DFT results

Mo3Ir2Cu3 in Amm2 by PET-MAD-S 1.6 (machine-learned potential) → incompressibility 203 GPa
Hf2Nb3Pt in R-3m by PET-OMAD-S (machine-learned potential) → incompressibility 158 GPa
Nb8In in Fmmm by DFT-PBEsol → incompressibility 175 GPa
rhombohedral Sc2Te3 in R-3c, rhombohedral by DFT-PBEsol → incompressibility 52 GPa
monoclinic In5GaAs2Sb4 in Cm, monoclinic by DFT-PBEsol → incompressibility 47 GPa
cubic KBaYWO6 in F-43m, cubic by PET-OMAD-S (machine-learned potential) → incompressibility 141 GPa
tetragonal HfGeS4 in I4_1/a, tetragonal by DFT-PBEsol → incompressibility 102 GPa
AgSbS in Pmn21 by PET-OMat-S (machine-learned potential) → incompressibility 56 GPa